According to LDA, ScB2 (space group Cmmm, #65) has a theoretical band gap of 0.00 eV. Experiment gives ScB2 (P6/mmm) a band gap of 0 eV (a metal, no gap).
At the PBE level, the (11-20) surface plane of O3-NaTiO2 (9.0 Å thick layer) shows a mean distance to the nearest neighbour of 2.059 Å, a distance between the film's outermost nuclei of 8.067 Å and a shortest distance between two atoms of 1.921 Å.
According to PET-OMAD-S (machine-learned potential), a neutral vacant Al site (VAl) in Ti2GaAl (space group Cmmm, #65) (32-atom simulation cell, with respect to the elemental phases) has a defect formation energy of 2.55 eV.
At the PBEsol level, Sc2VN3 (space group P-3m1, #164) shows a density of states within about 0.2 eV of the Fermi level of 0.291 states/eV per atom.
At the PBE+D3(BJ) level, I substituting for S in Al2SeS (space group P-6m2) (1 in 18) shows a net spin moment of the cell of 0.998 μB and a largest spin moment on one atom of 0.012 μB.
According to rev-vdW-DF2, a 2D sheet of Fe2VSe4 (space group C2/m, #12) (2-layer slab) has a work function of 4.96 eV.
According to r2SCAN, a Hf-on-Ti substitution (HfTi) in TiNbCN (space group R3m, #160) (1/7 substitution) (remark: doubtful: it includes the strain energy of another functional's geometry) has a substitution energy of 0.04 eV.
At the LDA level, the (001) surface plane of baddeleyite-type HfO2 (7.9 Å thick layer) (remark: doubtful: it includes the strain energy of another functional's geometry) shows a surface energy of 2.10 J/m2.
According to HSE06, a 2D sheet of SnSSe (space group P2_1/m, #11) (2-layer slab) has an electron affinity of 5.07 eV.
At the PBE level, the neutral S self-interstitial (S_i) in ZnCd2SSe2 (space group Cm, #8) (30-atom supercell) shows a largest shift of a host atom of 1.074 Å.
At the LDA level, the (010) surface plane of GaAlAs2 (space group Cm, #8) (8.0 Å thick layer) shows an electron affinity of 3.91 eV.
At the r2SCAN level, the (001) surface plane of B19 TiPd (9.8 Å thick layer) shows a theoretical band gap of 0.00 eV.
At the HSE06 level, a (10-10) slab of Sr (ca. 11 Å thick, outermost strontium exchanged for magnesium) (remark: doubtful: this k-mesh is coarse for a metal) shows a work function of 2.82 eV.
According to PBEsol, a neutral vacant Co site (VCo) in NbCo2 (space group Fd-3m, #227) (24-atom supercell, Co-rich conditions) has a defect formation energy of 2.28 eV.
At the PBEsol level, Co2Ni2As3P (space group Pmm2, #25) shows a density of states within about 0.4 eV of the Fermi level of 0.608 states/eV per atom.
According to PET-OMAD-S (machine-learned potential), a Cd-on-Al substitution (CdAl) in AlCu (space group R-3m, #166) (1/16 substitution) has a substitution energy of 0.69 eV.